First-principles data

| crystal | symmetry | functional | average volume per atom [Å³/atom] |
|---|---|---|---|
| Al$_{5}$As$_{3}$Sb$_{2}$ | Cm, No. 8 | DFT-PBEsol | 25.3 |
| Na3LiCa4Tl4Sn4 | P-43m | hybrid DFT (HSE06) | 27.6 |